Formula & Space group & Case & Theory & Calculated E$_{gap}$ [eV] & measured \\
\hline
ordered Sr$_{0.25}$Ca$_{0.75}$Po & Pm$\bar{3}$m & - & LDA & 1.36 & - \\
BaNaAlF6 & P312 & at 1.5 GPa & HSE06 & 9.03 & - \\
ZnHgSSe & P3m1 & - & HSE06 & 1.30 & - \\
FeCo$_{3}$Ag & Cmcm & in the FePd$_{3}$Ag lattice & HSE06 & 0.00 & - \\
InAl$_{5}$PAs$_{5}$ & P3m1 & - & HSE06 & 1.74 & - \\
K$_{2}$GeF$_{6}$ (potassium hexafluorogermanate) & P$\bar{3}$m1 & (0001) biaxial strain, ε = +2.4% & GW (G0W0 from PBE) & 10.33 & - \\
Ti6RuTeSe & P-62c & - & HSE06 & 0.00 & - \\
cyclododecasulfur (sulfur) & - & - & r²SCANh & 3.02 & S (native sulfur, Fddd): band gap 2.6 eV (approximate) \\
BaLaNiSbO$_{6}$ & Cm & at p = 4 GPa & GW (G0W0 from HSE06) & 4.94 & - \\
Zr2NiS4 & Cm & -4.5% uniaxial strain along [010] & HSE06 & 0.42 & - \\
In$_{4}$Ga$_{3}$P$_{3}$As$_{4}$ & R3m & at p = 4.5 GPa & HSE06 & 1.01 & - \\
SnTe$_{2}$ (tin ditelluride) & Pa$\bar{3}$ & - & r²SCAN+rVV10 & 0.00 & - \\